First-principles data

We ran r²SCAN on P substituting for Ru at the coincidence interface of RuAl(110) with Ti-terminated TiN(111) (substituting on the most open Ru site, one solute atom per 1.64 nm², matched at 13:21 surface cells, rotated by 11.3°, TiN strained by 1.7% and -1.2%) (remark: not checked against measurements; an idealized interface, with no sites tried inside the TiN; a lower, rearranged form isn't counted) and found that its bulk-to-segregation-site energy difference for the solute, substitutional in bulk RuAl as reference (negative = exothermic segregation) is -0.55 eV. When Co on the Al sublattice at the Σ7 (321)[-111] symmetric tilt GB of CsCl-ordered RuAl (substituting on the most open Al site, one solute atom per 1.00 nm²) is calculated with r²SCAN (remark: not checked against measurements), the bulk-to-segregation-site energy difference for the solute, substitutional in bulk RuAl as reference (negative = exothermic segregation) is 0.09 eV. We ran PBEsol on Ta on the Ru site at the coincidence interface between RuAl(110) and O-terminated α-quartz SiO<sub>2</sub>(0001) (one solute atom per 1.26 nm², matched at 10:6 surface cells, rotated by 0°, SiO2 strained by 1.1% and -1%) (remark: not checked against measurements; an idealized interface, with no sites tried inside the SiO2; the partner has distorted; the interface was relaxed in a higher electronic state) and found that its minimum segregation energy over all sites, relative to a substitutional site in bulk RuAl (negative if bound) is -2.43 eV.